When rhombohedral Sc2GaAl3 (No. 166) is calculated with DFT-HSE06, the C33 is 180.4 GPa, the C44 is 76.37 GPa, the polycrystalline Poisson's ratio ν (Hill average) is 0.190, the aggregate compressional wave velocity V_P is 7.136 km/s, the v_t (polycrystal) is 4.416 km/s and the Debye temperature (elastic) is 555.1 K.